First-principles data

The (100) face of tetragonal Si7C (I-42m, #121) (film thickness 12.9 Å) was studied in HISS, where its ionization potential equals 5.12 eV.
A sheet of MnSnSe4 (P2/m) (1 layer) was studied in TASK, where its ionization potential equals 5.88 eV.
Within rVV10, an ultrathin sheet of monoclinic ordered In0.5Al0.5Cl3 (C2, #5) (1 ML) is found to have an ionization potential of 8.04 eV.
Within DFT-LDA, the (0001) face of hexagonal CdO (P6_3/mmc, #194) (film thickness 4.7 Å) is found to have an ionization potential of 5.70 eV.
The (001) face of orthorhombic BiAlO3 (Pcca, #54) (film thickness 19.6 Å) was studied in r2SCAN meta-GGA, where its ionization potential equals 5.86 eV.
An ultrathin sheet of orthorhombic GeO (Pca2_1, #29) (2L) was studied in HSEsol, where its ionization potential equals 5.88 eV.
Within HSE12s, the (010) surface of Na2PtTe2 (Cmc21) (11.4 Å film) is found to have an ionization potential of 4.91 eV.
Within r2SCAN+D3(BJ), the (110) face of monoclinic Mg2V2O7 (C2/m, #12) (film thickness 5.0 Å) is found to have an ionization potential of 7.86 eV.
The (100) face of orthorhombic TlPbBr3 (Cmcm, #63) (film thickness 8.7 Å) was studied in DFT (PBEsol), where its ionization potential equals 6.05 eV.
Within r2SCAN+D3(BJ)-ATM, an ultrathin sheet of rhombohedral ZrSHBr (R3m, #160) (2L) (remark: doubtful) is found to have an ionization potential of 7.01 eV.
Within DFT (PBEsol), the (11-20) face of hexagonal Lu2O2Se (P6_3/mmc, #194) (film thickness 3.7 Å) is found to have an ionization potential of 5.83 eV.
The (100) face of tetragonal NaAlI4 (I-4, #82) (film thickness 14.3 Å) was studied in DFT-LDA, where its ionization potential equals 6.64 eV.
Neutral V_S (site 1 of 2) in a sheet of ZrS2Br2 (cell size N_atoms = 30) was studied in HSE06 hybrid DFT (remark: doubtful), where its ionization potential equals 6.94 eV.
Within r2SCAN+SOC, the (100) surface of Mg3S2Se (Immm) (5.6 Å film) is found to have an ionization potential of 4.83 eV.
Within rVV10, a sheet of SbTeBr (P3m1) (1 layer) (remark: doubtful) is found to have an ionization potential of 6.48 eV.
The (101) face of tetragonal Ga2Te5 (I4/m, #87) (film thickness 20.6 Å) was studied in DFT (PBEsol), where its ionization potential equals 5.07 eV.